Simulation summary

| formula | space group | case | method | EA [eV] |
|---|---|---|---|---|
| ordered Sn0.25Si0.75(010) surface | Fmm2 | 9.6 Å film, hydrogen-capped | GGA-PBE | 3.72 |